Simulation summary

Q: What does r²SCAN give for the (111) face of silver zirconium telluride (Ag3ZrTe4) (P-43m, #215)?
A: The surface energy σ is 0.4 J m-2.

Q: What does r²SCAN give for NaCl-type LaO?
A: The bulk elastic modulus is 135 GPa.

Q: What does r²SCAN give for yttrium manganese chromium oxide (Y2MnCrO6) (P2_1/c, #14)?
A: The density is 5.71 g/cm³, the formation energy ΔEcp relative to the most competing phases is 7 meV atom⁻¹ and the cohesive energy per atom is 6.32 eV per atom.

Task: estimate the G0W0 from r2SCAN result for O1-NiO2 (P-3m1, #164).
Answer: theoretical difference between the direct and fundamental G0W0 band gaps without excitonic effects 0.23 eV